Computed values

1. Fe₃Ga₂SiGe₃ (Cmcm, no. 63): r2SCAN (remark: doubtful) ΔH_mix relative to Fe₃Ga₂Si₄ (Cmcm) and Fe₃Ga₂Ge₄ (Cmcm) 33.51 meV per atom